First-principles data

crystal  space group  system  theory  result
Fe4Co  Fmmm  +2% uniaxial strain along [010], other dimensions held  GGA-PBE  average nearest-neighbor distance 2.458 angstrom; minimum distance from Co to its nearest neighbors 2.448 angstrom; distance from Co to its farthest first-shell neighbor 2.493 angstrom
Al₁₀MoW  P312, No. 149  under +4.5% shear between [11-20] and [1-100]  GGA-PBE  average nearest-neighbor distance 2.748 angstrom; minimum distance from Mo to its nearest neighbors 2.742 angstrom; distance from Mo to its farthest first-shell neighbor 2.901 angstrom